- Al3Sc [Pm-3m], randomly placed Sc atoms on Al sites, 12.0 per 100 lattice sites, or 16% of the Al sites: PBEsol closest Sc···Sc contact 2.87 Å, minimum Sc–Al nearest-neighbor distance 2.80 Å, closest Al···Al contact 2.78 Å